Simulation summary

Bi5SbTe8Se, sheet
functional: PBEsol
remark: doubtful
electron affinity: 4.54 eV

Hg<sub>4</sub>Mg<sub>3</sub>Zn<sub>3</sub>S<sub>4</sub>Te<sub>6</sub> (Pm)
functional: PBEsol
theoretical bandgap energy: 0.00 eV